Simulation summary

oxygen interstitial (O_i) in the vicinity of the Si(001)–SiO2 interface (structural model 2), 1.5 Å into the Si from interface 1, bonded to 2 Si at charge 0 | HSE06 (remark: one site in one model; shallow levels aren't counted) | stable defect charge state q from VBM to CBM of Si 0.00 e